| Formula | Space group | Theory | Calculated smallest vertical gap relative to the band gap Eg, both from DD-RSH-CAM [eV] |
|---|---|---|---|
| Be2PN3 | Cmc21 | DD-RSH-CAM | 0.13 |
| 1T-hafnium disulfide | - | DD-RSH-CAM with spin-orbit coupling | 0.92 |
| 8H-silicon carbide | - | DD-RSH-CAM | 1.20 |
| monoclinic Sr2SiS4 | P21/m | DD-RSH-CAM with spin-orbit coupling | 0.18 |